At the DFT (r2SCAN) level, ZnC2O4 (space group P21/c) shows a mean atomic volume of 10.4 A^3/atom.
At the DFT (r2SCAN) level, MgHfO3 (space group R-3) shows a mean atomic volume of 11.4 A^3/atom.
At the DFT (r2SCAN) level, Mo3S3I (space group R-3) shows a mean atomic volume of 20.9 A^3/atom.
According to r2SCAN+D4, Bi6Se (space group R-3m) has a mean atomic volume of 34.5 A^3/atom.
According to HSE06+D3, W4Sb3As3Se8 (space group P3) has a mean atomic volume of 23.1 A^3/atom.
According to DFT (r2SCAN), KNa2CuGe3Si (space group Pmn2_1) has a mean atomic volume of 24.2 A^3/atom.
According to r2SCANh, Ba4AsTe2Br (space group I4/mmm) has a mean atomic volume of 41.7 A^3/atom.
At the DFT (r2SCAN) level, MnNi2In2 (space group P-3m1) shows a mean atomic volume of 16.4 A^3/atom.
At the DFT (PBEsol) level, MgNiIrIn (space group F-43m) shows a mean atomic volume of 15.0 A^3/atom.
At the DFT (r2SCAN) level, CaAg4PbBi2Cr16O56 (space group I4) shows a mean atomic volume of 14.4 A^3/atom.
According to r2SCANh, RbScTe2 (space group R-3m) has a mean atomic volume of 34.3 A^3/atom.
At the DFT (r2SCAN) level, BeS (space group P4_2/mnm) shows a mean atomic volume of 15.2 A^3/atom.